DFT results

With r2SCAN, we obtain for LuY12Mg45 (R3m) a compression modulus of 43 GPa.

With r2SCAN+rVV10, we obtain for AlSi2P (R3m) a compression modulus of 93 GPa.